interstitial Fe in amorphous HfO2, in charge state +1, EF = (E_VBM + E_CBM)/2, averaged over the most favourable site per cell / r2SCAN (remark: not checked against measurements; a learned potential made the glass; the glass settled further in some cells) / solution energy (against bulk Fe) 1.13 eV / solution energy (against a free Fe atom) -3.49 eV
cubic CaF2 [Fm-3m, No. 225], vacancy on the Ca sublattice (VCa), overall spin moment 1 μB when the defect charge is -1, 0 μB when it is -2 / r2SCAN (remark: such values missed their lab check) / effective phonon energy (charge -1, along the -1/-2 configuration coordinate) 33 meV / relaxation energy (charge -2, from the geometry of charge -1) 3.18 eV / Huang Rhys factor (charge -2, from the geometry of charge -1) 92 / effective phonon energy (charge -2, along the -1/-2 configuration coordinate) 32 meV / emission width at 0 K (electron capture at charge -1) 0.96 eV